First-principles data

compound & space group & theory & result \\
\hline
Ca$_{2}$RhCuGa & Imm2 & PBEsol & density of electronic states g(E) within roughly 0.2 eV on either side of the Fermi level 0.508 states/eV per atom; G$_{H}$ 30.27 GPa; aggregate Young's modulus Y (VRH) 79.06 GPa; ν$_{VRH}$ 0.306; longitudinal wave speed c$_{L}$ in a polycrystal 4.539 km s⁻¹; polycrystalline transverse sound velocity 2.401 km s⁻¹ \\
V2Al & I4/mmm & PBEsol & density of electronic states g(E) within roughly 0.2 eV on either side of the Fermi level 0.895 states/eV per atom; average band velocity magnitude at E$_{F}$ 2.822 10⁵ m/s; G$_{H}$ 98.72 GPa; aggregate Young's modulus Y (VRH) 245.5 GPa; elastic stiffness constant C$_{11}$ 256.4 GPa; elastic stiffness constant C$_{12}$ 135.9 GPa \\